First-principles data

According to GFN1-xTB (tight binding), MnNb8 in I4/mmm has a wavenumber of the lowest-lying optical phonon at the Brillouin zone centre (negative if imaginary) of 62.83 cm⁻¹.

At the EAM (force field) level, Cu2Ag5 in I4/mmm shows a wavenumber of the lowest-lying optical phonon at the Brillouin zone centre (negative if imaginary) of 54.15 cm⁻¹.

At the PBEsol level, cubic barium disilicide (-0.75% biaxial strain in the (001) plane) shows a wavenumber of the lowest-lying optical phonon at the Brillouin zone centre (negative if imaginary) of 56.98 cm⁻¹.

At the WC level, BiCa4S2Cl in I4/mmm shows a wavenumber of the lowest-lying optical phonon at the Brillouin zone centre (negative if imaginary) of 60.74 cm⁻¹.

According to PET-OMat-S (machine-learned potential), Zr2Fe2Ir4CoNi3Ga4 in Fmm2 has a wavenumber of the lowest-lying optical phonon at the Brillouin zone centre (negative if imaginary) of 53.27 cm⁻¹.

According to PET-OMat-S (machine-learned potential), Al4InRhSc in P4/mmm has a wavenumber of the lowest-lying optical phonon at the Brillouin zone centre (negative if imaginary) of 112.2 cm⁻¹.

At the PET-OMAD-S (machine-learned potential) level, Cu3PSSe3 in Cm shows a wavenumber of the lowest-lying optical phonon at the Brillouin zone centre (negative if imaginary) of 59.04 cm⁻¹.

At the r²SCAN level, Ta3ScO9 in Pnma shows a wavenumber of the lowest-lying optical phonon at the Brillouin zone centre (negative if imaginary) of 38.76 cm⁻¹, an orientationally averaged electronic relative permittivity εr,∞ of 5.353 and a static refractive index n(0) averaged over directions of 2.314.

According to HSE06, Cu2LuMg in Cmcm has a wavenumber of the lowest-lying optical phonon at the Brillouin zone centre (negative if imaginary) of 52.86 cm⁻¹.

At the PET-OMat-S (machine-learned potential) level, GaAlZnFeSc4 in R3m shows a wavenumber of the lowest-lying optical phonon at the Brillouin zone centre (negative if imaginary) of 89.63 cm⁻¹.

At the PET-OMat-S (machine-learned potential) level, Cu3Co3Sb2 in Amm2 shows a wavenumber of the lowest-lying optical phonon at the Brillouin zone centre (negative if imaginary) of 78.90 cm⁻¹.

According to PET-MAD-S 1.6 (machine-learned potential), MgAuF5 in P-1 has a wavenumber of the lowest-lying optical phonon at the Brillouin zone centre (negative if imaginary) of 131.0 cm⁻¹.

According to PBEsol, IrNbSr2O6 in Fm-3m has a wavenumber of the lowest-lying optical phonon at the Brillouin zone centre (negative if imaginary) of -126.6 cm⁻¹, an orientationally averaged electronic relative permittivity εr,∞ of 7.655, a static refractive index n(0) averaged over directions of 2.767 and a signed birefringence (nε − nω) of 0.000.

At the HSE06+D3(BJ) level, C6H16Cu2N2O12 in P-1 (at 1 GPa) shows a wavenumber of the lowest-lying optical phonon at the Brillouin zone centre (negative if imaginary) of 48.31 cm⁻¹.

According to r²SCAN, ZnCdMg2O4 in P3m1 (+2.4% biaxial strain in the (0001) plane, other dimensions held) has a wavenumber of the lowest-lying optical phonon at the Brillouin zone centre (negative if imaginary) of 57.62 cm⁻¹.

According to PET-OMat-S+D3(BJ) (machine-learned potential), C6H2Cl2O4 in P21/c (at 3 GPa) has a wavenumber of the lowest-lying optical phonon at the Brillouin zone centre (negative if imaginary) of 78.88 cm⁻¹.